DFT results

* a single Co adatom on one layer of pseudomorphic Mo on Ru(0001): r2SCAN+rVV10 (remark: functionals disagree on its spin; the added element's arrangement is assumed) nearest-neighbor Mo distance at the lowest-energy site 2.45 Å, height above the topmost atom of the clean surface at the most stable adsorption site 1.87 Å, Bader charge in the most favourable adsorption site -0.17 e, absolute value of the Hirshfeld-projected spin moment on the adatom, most stable site 2.03 μ_B
* zinc-blende boron phosphide [F-43m], lanthanum-for-boron substitution, neutral, La relaxed off the site, 1e20 defects/cm³: HSE06 (partly with r2SCAN force constants) + T-matrix and Boltzmann transport (remark: the same calculation in r2SCAN missed its lab check; from a small supercell, whose images affect the defect strongly; rough, as an atom is too loosely held to be harmonic; the force constants are rough) average rate of phonon scattering by defects at 1.5 THz 8.8 ns⁻¹, average rate of phonon scattering by defects at 2 THz 330 ns⁻¹, average rate of phonon scattering by defects at 3 THz 230 ns⁻¹, average rate of phonon scattering by defects at 4 THz 48 ns⁻¹, average rate of phonon scattering by defects at 6 THz 110 ns⁻¹, average rate of phonon scattering by defects at 8 THz 160 ns⁻¹
* Ni in place of one Si atom 4.1 Å below the Si-terminated NbSi2(10-12) surface: BEEF-vdW on rescaled rev-vdW-DF2 geometries (remark: the same calculation in rev-vdW-DF2 missed its lab check on pure metals) energy of substituting an atom from ferromagnetic solid nickel for silicon, with the removed atom going to solid silicon 1.30 eV
* silicon-I, lattice vacancy complexed with an oxygen interstitial, charge +1, spin 1/2, about C2v symmetry, nucleus: O with 2 Si at 1.71 Å, part of the defect, 3.23 Å from the atom with the most spin: HSE06 integrated p spin density inside the atomic PAW sphere 0.012 electrons
* an isolated pair of neutral Cr and Br atoms, lowest electronic state found, relative to the separate atoms: scalar-relativistic Hartree-Fock (remark: not checked against measurements) interaction energy at a separation of 1.2 Å 52.14 eV, interaction energy at a separation of 1.3 Å 34.83 eV, interaction energy at a separation of 1.4 Å 22.95 eV, interaction energy at a separation of 1.5 Å 14.73 eV, interaction energy at a separation of 1.6 Å 9.024 eV, interaction energy at a separation of 1.8 Å 2.331 eV
* α-cristobalite SiO2(101) with 4.9 single silanols per nm², etch step (*NH)3SiF + H2O(g) → (*NH)2SiF(OH) + *NH2 (H2O breaking the Si-N back bond; NH in place of three of the site's O neighbours), 1.63 nm² cell: HSE06-D3(BJ)//r2SCAN+rVV10 (remark: not checked against measurements) adsorption energy E<sub>ads</sub> prior to reaction, with negative values for exothermic adsorption -0.70 eV, reaction energy from the separated reactants to the product 0.02 eV, reaction energy ΔE = E(product) − E(separated reactants), most favorable site found -0.46 eV
* a-In–Ga–Zn–O with cation ratio In:Ga:Zn = 2:1:1, nearest metal to an H on metal at an O vacancy holding one H (charge -1; with two electrons trapped on metals): r2SCAN ΔSCF (remark: not checked against measurements; a learned potential made the glass; without the cell's charged background, about 0.2 eV higher per unit of positive charge; most sites may ionize in a larger cell; some sites include a lasting rearrangement of the glass; most sites are probably less stable than at charge +1) In 3d XPS binding-energy shift from the element's average in the defect-free film (mean over 4 In-occupied sites) -0.03 eV, lower end of the range of In 3d binding-energy shifts ΔE<sub>b</sub> at 4 In sites (zero at the In mean of the film without defects) -0.32 eV, shift in In 3d core-electron binding energy (ΔCEBE) from the In average of the film without defects, maximum of 4 indium sites 0.15 eV, Zn 2p XPS binding-energy shift from the element's average in the defect-free film (mean over 6 Zn-occupied sites) 0.17 eV, lower end of the range of Zn 2p binding-energy shifts ΔE<sub>b</sub> at 6 Zn sites (zero at the Zn mean of the film without defects) -0.11 eV, shift in Zn 2p core-electron binding energy (ΔCEBE) from the Zn average of the film without defects, maximum of 6 zinc sites 0.31 eV
* Si<sub>3</sub>N<sub>4</sub>(0001) (β phase, NH<sub>2</sub>: 6.0 nm⁻², NH: 6.0 nm⁻²), C atom (bonded to 3 H and Al; one of 3 alike) of intact adsorbed AlMe3, coverage 0.67 per nm²: PBEsol ΔSCF on r2SCAN+rVV10 geometries (remark: its lab check passed, but had no case like this) C 1s XPS binding energy referred to the vacuum level of the surface before adsorption and calibrated to a single measured peak 287.00 eV